First-principles data

Within DFT-LDA, a neutral O interstitial in WMo3C2 [P2] (24-atom cell) is found to have a density of electronic states g(E) within roughly 0.4 eV on either side of the Fermi level of 0.575 states/eV per atom.
W substituting for Ta in Ta3Mn [Pm-3n] (1 in 24) was studied in GGA-PBEsol, where its density of electronic states g(E) within roughly 0.4 eV on either side of the Fermi level equals 1.021 states/eV per atom.